Calculated properties

Sn3PtS7Te in R3m, +3% uniaxial deformation along [0001] by vdW-DF-C09 (remark: doubtful) => electron band mass 0.54 mₑ